W4VSi10 in I4/mmm, no. 139, under 8 GPa pressure
functional: LDA
density of states within about 0.4 eV of the Fermi level: 0.205 states/eV per atom

NbHfC2 in P4/mmm, no. 123
functional: BLYP
density of states within about 0.4 eV of the Fermi level: 0.304 states/eV per atom

TiMoN2 in P-6, +1.6% biaxial strain in the (0001) plane
functional: GGA-PBEsol
density of states within about 0.4 eV of the Fermi level: 0.296 states/eV per atom
energy relative to the unstrained cell: 9.852 meV/atom
mean in-plane stress, positive in tension: 9.715 GPa

Ba4Bi3 in I-43d, on the lattice of Sr4Bi3
functional: GGA-PBEsol
remark: doubtful: the average over energy may be far from the value at the Fermi level itself, and can even change the other way
density of states within about 0.4 eV of the Fermi level: 0.561 states/eV per atom

La3Ru4Fe4B6 in Fmm2
functional: GGA-PBEsol
density of states within about 0.4 eV of the Fermi level: 0.754 states/eV per atom
spin polarisation near the Fermi level: -25.95 %
largest spin moment on one atom: 1.296 μB

GaMo4S8 in F-43m, no. 216
functional: GGA-PBEsol
remark: doubtful
density of states within about 0.4 eV of the Fermi level: 0.369 states/eV per atom
spin polarisation near the Fermi level: -14.40 %

Ca2In in Pnma, +2% biaxial strain in the (001) plane
functional: PW91
density of states within about 0.4 eV of the Fermi level: 0.793 states/eV per atom

MoSiC2 in P3m1, no. 156, P3m1 atomic arrangement with 12% mixed pairs
functional: GGA-PBEsol
density of states within about 0.4 eV of the Fermi level: 0.406 states/eV per atom

CuSn2ZnO4 in P4/nmm, on the lattice of CdSn2ZnO4
functional: PBE+D3(BJ)
remark: doubtful
density of states within about 0.4 eV of the Fermi level: 0.227 states/eV per atom
spin polarisation near the Fermi level: -8.79 %
largest spin moment on one atom: 0.170 μB

Ta3C2Si in P63/mmc, no. 194, ε_biax = -1% in the (0001) plane
functional: r2SCAN+SOC
density of states within about 0.4 eV of the Fermi level: 0.423 states/eV per atom

TaWN2 in P3m1, on the lattice of MoWN2
functional: r²SCAN
density of states within about 0.4 eV of the Fermi level: 0.348 states/eV per atom

CoPtNi2Si4 in P21/m
functional: revPBE
density of states within about 0.4 eV of the Fermi level: 0.306 states/eV per atom

Pb2Si4C3Ge3 in P3m1, no. 156
functional: optB88-vdW
density of states within about 0.4 eV of the Fermi level: 0.194 states/eV per atom

Sc5Al2Sb7 in C2/m
functional: GGA-PBE
density of states within about 0.4 eV of the Fermi level: 0.366 states/eV per atom

delta-MoN in P63mc, -3% uniaxial strain along [0001]
functional: GGA-PBEsol
remark: doubtful: the average over energy may be far from the value at the Fermi level itself, and can even change the other way
density of states within about 0.4 eV of the Fermi level: 0.376 states/eV per atom

Mo3VS8 in Pmm2
functional: GFN1-xTB (tight binding)
remark: doubtful: it relaxed to a cell whose proportions differ from the given one's by over 8%
density of states within about 0.4 eV of the Fermi level: 0.463 states/eV per atom